DFT results

Crystal; Symmetry; System; Theory; Remark; Mean electron effective mass [m_e]
Al₃BrHg₃I₂S₃; #157; -; r2SCAN; -; 0.28
F₆GaY; #225; -; PBEsol; -; 0.61
Cl₂Cs₂K₂O; #139; -; PBEsol; -; 0.41
AuBi₃O₆; #10; -; LDA; -; 1.03
Al₃AsGaSb₃; #25; -; HSE06; doubtful; 0.17
Cd₄MgSe₅; #119; -; PBEsol; -; 0.08
AsBe₂Bi₂Ge₂P; #1; -; HSE06; -; 0.27
Mg₄O₉Ta₂; #176; -; PBEsol; -; 0.91
BeS₂Zn; #31; -; r2SCAN; -; 0.40
Hf3Se5Te; R3; -; rVV10; doubtful: the gap is so narrow that the bands may be inverted; 0.44
Na₂OP₂Pt₂S₇; #8; -; WC; doubtful; 0.40
cubic perovskite CsF₃Hg; -; -1.2% biaxial strain in the (111) plane; PBEsol; -; 0.32
AsBiCs₄P₂Sr₄; #107; -; r²SCAN+D3(BJ); -; 0.25
CsNaMg2AsP; Imm2; -; PBEsol; -; 0.16
CsNaPdO2; C2/m; -; PBEsol; -; 0.74
As₄Ga₅Sb; #160; -; HISS+SOC; -; 0.07
Sr2BiI; R-3m; -; vdW-DF-cx; -; 0.16
In₄OSTe₄; #44; -; PBEsol; -; 0.18
Ca₈N₂P₂SeTe; #38; -; PBEsol; -; 0.33
Ag₃F₇Si; #8; -; r2SCAN; -; 0.68
F₆ReSr; #148; -; r2SCAN; doubtful; 4.03
MgSe₃Zn₂; #156; -; PBEsol; -; 0.11
Li₂S₃SeSnZn; #1; -; HSEsol; -; 0.33
SSe₃SiSn; #156; -; optB88-vdW; -; 0.34